Calculated properties

According to r2SCAN, Ni3Pt4Al2 (C2/m) has a ΔHf of -0.57 eV per atom. According to r2SCAN, Mg6ZnIn (P4/mmm) has a mean Bader charge on magnesium atoms of 1.00 e, a mean Bader charge on zinc atoms of -2.85 e and a mean Bader charge on indium atoms of -3.15 e. At the r2SCAN+rVV10 level, Na3Ce2NpTe6 (C2/m) shows an electron mass 3° off the ab-plane normal of 2.6 m0, an electron effective mass along b of 3.1 m0 and a conduction-band effective mass at 3° from the a axis of 3.2 m0. At the r2SCAN+rVV10 level, Tl3Pu3HfTe8 (R-3m) shows a magnitude of the spin contribution to the plutonium magnetic moment in the presence of SOC of 4.80 μB. At the r2SCAN level, Ba2Mg4Sn3Bi (P-4m2) shows a volume per atom of 30.0 A^3/atom. According to r2SCAN shifted to the HSE06 gap, HoPtF7 (P21/c) has a b-axis refractive index at 589 nm of 1.64, a refractive index at 589 nm nearly normal to the ab plane of 1.64 and a real part of the refractive index at 589 nm with the electric field 9° off the a axis of 1.65. At the r2SCAN+rVV10 level, C14H9F3N3 (P-1) shows an electron effective mass for density of states calculations of 16 m0, a CB effective density of states at room temperature of 1.6e+21 cm⁻³, a ΔE to next CB (same spin) of 0.00 eV, a DOS effective mass m*_DOS (holes) of 12 m0, an effective DOS Nv (T = 300 K) of 1.1e+21 cm⁻³ and a VB1–VB2 splitting in the spin channel of the VBM of 0.02 eV. At the r2SCAN level, Ru4AlSi3 (I4/mmm) shows a mean Bader charge on ruthenium atoms of -1.13 e, a mean Bader charge on aluminum atoms of 2.21 e and a mean Bader charge on silicon atoms of 0.76 e. At the HSE06 level, CoTe6O13 (P-1) shows a size of the largest magnetic moment inside any cobalt atomic sphere of 2.63 μB. According to r2SCAN, Sr2PdAlO6 (R-3m) has an on-site magnetic moment m_Pd of 0.23 μB. At the r2SCAN level, Yb3Si5 (P-62m) shows a mean imaginary dielectric constant ε₂ due to interband transitions at wavelengths of 800 to 2500 nm of 28. At the r2SCAN level, CaIrPtGa2 (P4/nmm) shows a volume per atom of 18.5 A^3/atom. According to r2SCAN, Y6Mg23Se (Fm-3m) has a ΔHf of -0.23 eV per atom. According to r2SCAN, ZrPd5Sn (P4/mmm) has an ωp of 2.84 eV, a Fermi velocity vF (rms) of 4.50 ×10⁵ m/s, a product of resistivity and mean free path of 32.6 ×10⁻¹⁶ Ω m², a ħω_p,min of 2.71 eV, a maximum plasma frequency of 2.90 eV and a ρλ along the most favorable axis of 31.2 ×10⁻¹⁶ Ω m². At the r2SCAN+rVV10 level, ordered FrI0.75Cl0.25 (Cmmm) shows a calculated band gap of 3.94 eV. At the r2SCAN+rVV10 level, Cs2TlBiCl6 (P21/c) shows a mean Bader charge on cesium atoms of 0.88 e, a mean Bader charge on thallium atoms of 0.75 e, a mean Bader charge on bismuth atoms of 1.74 e and a mean Bader charge on chlorine atoms of -0.71 e.